First-principles data

Task: estimate the r2SCAN+U result for triclinic K2Cu3FeF12 (space group No. 2).
Answer: energy of formation -2.30 eV per atom

Q: What does r²SCAN give for orthorhombic Ti12SnBi3 (space group No. 47)?
A: The states at the Fermi level is 0.76 per eV per atom.

Q: What does r²SCAN give for trigonal Ba3InSb2O9 (space group No. 164)?
A: The shear modulus is 84.8 GPa, the Young's modulus is 213 GPa, the Poisson ratio is 0.25, the density is 6.93 g/cm³, the hydrostatic bulk modulus is 144 GPa and the universal anisotropy index is 0.00.

Task: estimate the r2SCAN+rVV10 result for C20H14CdO10 (space group P-1).
Answer: hole mass (at 7° from [1−1−1]) 5.6 m_e, hole mass (at 29° from [01−1]) 9.2 m_e and hole mass (at 24° from the normal to the bc plane) 33 m_e

Task: estimate the r²SCAN result for orthorhombic Hf5Ga (space group No. 65).
Answer: unscreened plasma energy of free electrons 3.22 eV, least unscreened plasma energy over polarisations 3.05 eV, lowest plasmon 16.84 eV, plasmonic quality −ε1/ε2 at 633 nm 0.26, sunlight absorbed by an opaque piece 40 % and daylight through a 10 nm film 25 %

Q: What does r²SCAN give for tetragonal Mg2NiIr5B2 (space group No. 127)?
A: The volume is 12.6 Å³ per atom.

Task: estimate the r2SCAN+U shifted to the HSE06 gap result for Tm2V2O7 (space group Fd-3m).
Answer: direct absorption at 589 nm 0.00 per μm and efficiency of an ideal solar cell 0.5 μm thick by direct absorption 6.5 %

Task: estimate the r²SCAN result for orthorhombic KNa2IrN2 (space group No. 58).
Answer: mean electron mass 2.80 electron masses